Calculated properties

Within HSE, a 2D sheet of PtS2 is found to have an electron affinity (EA) of 4.43 eV.

Within HSE03, a sheet of MoSe2 (+1% uniaxial strain along a shortest lattice vector, other dimensions held) is found to have an electron affinity (EA) of 3.97 eV.

Within HSE06@PBE, a 2D sheet of Pb3GeSe4 (remark: doubtful) is found to have an electron affinity (EA) of 2.77 eV.

A 2D sheet of SnPt3S8 was studied in GGA-PBE, where its electron affinity (EA) equals 4.79 eV.